DFT results

Q: What does HSE06 give for Nb on Al's site in Ga3AlP4 (P-43m) (an ordered alloy)?
A: The ZPL position for electron capture by a center of charge +1 is 1.62 eV, the dFC (electron capture, initial charge state +1) is 0.14 eV, the average vibrational quantum for electron capture by a centre of charge +1 is 38 meV, the S (Huang–Rhys, lower bound) for e⁻ capture at q = +1 is 3.6, the classical electron capture barrier ΔEb (initial charge +1) is 4.01 eV and the PL band maximum ħω_max for radiative capture of a CBM electron in charge state +1 is 1.48 eV.

Task: estimate the harmonic transition-state theory on optB88-vdW//rev-vdW-DF2 result for the elementary step Si2H6* → SiH3SiH2* + H* on the Si termination of NbSi2(10-12) at 6.5 nm⁻² Br precoverage (surface cell area 1.53 nm²) (remark: the same calculation in rev-vdW-DF2 missed its lab check on clean surfaces' barriers; the surface itself rearranges; the layer rearranges into a higher form than its reference, and a lower one may exist; an adsorbed state may be short-lived; the saddle has no imaginary mode on a rigid slab; DFT didn't follow the whole path).
Answer: base-10 logarithm of the per-site reverse rate constant in s⁻¹ at 300 °C and unit coverages 4.7

Task: estimate the r2SCAN result for GaSb (F-43m) (in tension along [111], other stresses relaxed) (remark: past the first instability in r2SCAN).
Answer: σ_true (tension, ε = 15%) 9.92 GPa, σ_true (tension, ε = 16%) 9.92 GPa, σ_true (tension, ε = 17.5%) 9.83 GPa and σ_true (tension, ε = 20%) 9.00 GPa

Q: What does RPBE//rev-vdW-DF2 give for the dissociation of adsorbed CH3CH2OH into adsorbed CH2CH2OH and H on Pt(111) (remark: not checked against measurements)?
A: The energy of reaction with all species adsorbed separately is 0.20 eV.

Task: estimate the PBEsol on r2SCAN geometries result for Sb_Si in TiSi (No. 62) (remark: not checked against measurements).
Answer: dissolution energy of Sb with elemental bulk Sb and Si as reference states 1.92 eV

Task: estimate the r2SCAN result for B_Mg in ordered Mg0.125Zn0.875Se (No. 216) (chemically ordered alloy).
Answer: nearest-neighbour B–Se distance, charge state +1 2.13 angstrom and magnitude of the B displacement from its lattice site for defect charge +1 0.01 angstrom

Q: What does PBEsol ΔSCF on r2SCAN+rVV10 geometries give for a C atom (bonded to 2 H, O and C; one of 4 alike) of intact adsorbed Si(OEt)4 on pristine (-111) facet of m-HfO2 (surface coverage 0.76 nm⁻²) (remark: not checked against measurements)?
A: The C 1s core-level shift (CLS) vs. gas-phase TEOS C bonded to 2 H, O and C is -0.20 eV.

Q: What does rev-vdW-DF2 give for a layer of atomic N on the Mo(100) surface (nitrogen coverage 10.1 nm⁻²) (remark: this method missed its lab check on pure metals)?
A: The reaction energy per N atom for NH3(g) → N* + 3/2 H2(g), negative if exothermic is -1.22 eV.

Task: estimate the rev-vdW-DF2//r2SCAN+rVV10 result for the reaction O-H* + VOCl3 → O-VOCl2* + HCl (first ligand exchange) on OH-terminated α-Al2O3(0001) with a bridging-OH coverage of 15.3 per nm² (1.37 nm² surface cell) (remark: not checked against measurements).
Answer: reaction energy with both reactants and products at infinite separation -0.30 eV, E(separated products, best site found) − E(separated reactants) -0.84 eV, reaction energy from separated reactants to adsorbed products, before desorption -0.87 eV and energy cost of desorbing the gaseous product from the surface 0.57 eV

Task: estimate the r2SCAN ΔSCF on HSE06 geometries result for an O atom (bonded to 3 Al at 1.80 to 1.88 Å; 2.7 Å from the defect's centre; 1.4 Å into the amorphous Al2O3 from the interface) at an O vacancy with added 2 F (charge 0; 0.9 Å into the amorphous Al2O3 from the interface) in a stack of a-Al2O3 on (-201)-oriented β-Ga2O3 (remark: atoms' shifts narrowly missed their lab check; one small model of the interface; the glass has partly ordered).
Answer: O 1s core-level shift relative to the same atom in the defect-free structure -0.34 eV

Q: What does PBEsol on r2SCAN geometries give for interstitial Rh (Rh_i) diffusion in TaB2 (No. 191) (remark: not checked against measurements)?
A: The barrier to migration parallel to the (001) plane is 4.12 eV, the upper bound on the barrier to 3D long-range migration, Em is 4.23 eV, the highest saddle-point energy along the Rh diffusion path relative to bulk Rh is 9.95 eV, the true interstitial energy above the ground-state configuration on a host lattice site is 3.92 eV and the Em for the direct interstitial mechanism, solute never residing on a host site is 0.22 eV.

Task: estimate the RPBE result for Cu3Sn (No. 59) (Strukturbericht D0_a, b < c < a setting, shearing along [001] on (010), other stresses held at zero) (remark: the same calculation in r2SCAN missed its lab check).
Answer: ideal shear strength (first maximum of the true stress) 3.76 GPa

Q: What does HSE06 ΔSCF on r2SCAN+rVV10 geometries give for a surface Si atom (bonded to 3 N, and to N of the adsorbate; 0.2 Å below the adsorbate-free surface's top heavy atom; Si-N 1.63 to 1.79 Å, Si-adsorbate N 1.86 Å) beside intact adsorbed SiH2(NEt2)2 on bare β-Si3N4(0001) (coverage 0.67 per nm²) (remark: its lab check passed, but had no case like this; the surface is metastable, as it has a lower form; partly dissociated, with a bond stretched by over 18%; at best metastable, as a reacted form is lower)?
A: The BE(Si 2p3/2) relative to E_vac of the surface prior to adsorption (single-line experimental calibration) is 106.79 eV and the XPS chemical shift of Si 2p3/2 from the substrate component is -0.02 eV.

Task: estimate the HSE06 on r2SCAN geometries result for an O atom (bonded to 2 Ga and 1 Zn; 2.84 Å from the defect) at an O vacancy holding two H (charge 0; as two H on metals; the missing O was bonded to 1 Ga and 3 Zn; nearest metals Ga at 1.8 Å, Zn at 2.1 Å, Zn at 2.2 Å, Zn at 3.1 Å and Zn at 3.2 Å) in amorphous GaZnO_x (Ga/Zn = 1/2) (remark: such values missed their lab check; a learned potential made the glass; includes a lasting rearrangement of the glass).
Answer: NQCC C_Q for ¹⁷O 5.32 MHz

Task: estimate the RPBE//rev-vdW-DF2 result for the elementary step SiCl4* → SiCl3* + Cl* on the Si termination of NiSi2(111) at 15.6 nm⁻² Ni precoverage (surface cell area 1.15 nm²) (remark: not checked against measurements).
Answer: energy of reaction with all species adsorbed separately -0.96 eV

Task: estimate the PBEsol on rescaled r2SCAN geometries result for an unsupported Ø 0.79 nm nanowire with [110] axial orientation, made of Al3Zr (No. 139) (D0₂₃ structure, 16 atoms per repeat unit, composition Al12Zr4, 300 K, current along the wire axis) (remark: not checked against measurements; very sensitive to the Fermi level; run without spin, though it may be magnetic).
Answer: ballistic conductance for a Fermi level shift of -0.2 eV 4.25 G₀, ballistic conductance for a Fermi level shift of -0.1 eV 3.12 G₀, ballistic conductance for a Fermi level shift of +0.1 eV 4.14 G₀ and ballistic conductance for a Fermi level shift of +0.2 eV 4.84 G₀